Simulation summary

Calculations on orthorhombic TiGeO4 in Cmmm with the study of doping limits (r²SCAN+rVV10, against HSE06's band edges) yield a n-type doping limit below the conduction-band bottom of -0.78 eV and a p-type doping limit above the valence-band top of 0.89 eV.

With the study of doping limits (r²SCAN, against HSE06's band edges), we obtain for rhombohedral Zn2SnO4 in R-3 a n-type doping limit below the conduction-band bottom of -0.07 eV and a p-type doping limit above the valence-band top of 1.49 eV.